DFT results

| compound | symmetry | case | method | remark | substitution energy [eV] |
|---|---|---|---|---|---|
| Nb2MoSe2Te4 | #156 | phosphorus atom occupying a selenium lattice site (P_{Se}) (site 1 of 2), 1 in every 8 substituted | SevenNet-0 (machine-learned potential) | doubtful: it includes the strain energy of another functional's geometry | 0.78 |
| NbCrN | #129 | boron atom occupying a nitrogen lattice site (B_{N}), 1 in every 8 substituted | PET-OMAD-S (machine-learned potential) | - | 2.25 |
| Sr7In3O2 | #10 | zinc atom occupying an indium lattice site (Zn_{In}) (next to 2 In and 10 Sr), 1 in every 6 substituted | vdW-DF | doubtful: it includes the strain energy of another functional's geometry | 0.86 |
| copper zinc silicon sulfide (Cu2ZnSiS4) | #31 | platinum atom occupying a zinc lattice site (Pt_{Zn}), 1 in every 4 substituted | PBEsol | - | 2.29 |
| Chevrel-phase SrMo6Se8 | - | tellurium atom occupying a selenium lattice site (Te_{Se}) (3-fold site), 1 in every 16 substituted | r2SCAN+SOC | doubtful: it includes the strain energy of another functional's geometry | 1.12 |
| Pb2Sn4SSe5 | P1 | Cl substituting for Se (site 3 of 5), 1 in 10 | AM05 | doubtful: it includes the strain energy of another functional's geometry | 0.04 |
| manganese aluminum (MnAl) | #123 | zirconium atom occupying a manganese lattice site (Zr_{Mn}), 1 in every 16 substituted | PBEsol | - | 0.80 |
| CaCuSn | #129 | manganese atom occupying a copper lattice site (Mn_{Cu}), 1 in every 8 substituted | r2SCAN+rVV10 | - | -0.05 |
| SnGe5 | #4 | indium atom occupying a germanium lattice site (In_{Ge}) (site 5 of 5), 1 in every 20 substituted | LDA | - | 0.53 |
| Ti4WRu3 | #123 | tantalum atom occupying a titanium lattice site (Ta_{Ti}) (8-fold site), 1 in every 16 substituted | r2SCAN+rVV10 | - | 0.48 |
| stannite Cu2HgSnS4 | - | aluminum atom occupying a tin lattice site (Al_{Sn}), 1 in every 4 substituted | SG4 | - | -1.32 |
| Cs2CaCd2O4 | C2/m | N substituting for O (6-fold site), 1 in 12 | r2SCAN+D3(BJ) | - | 4.79 |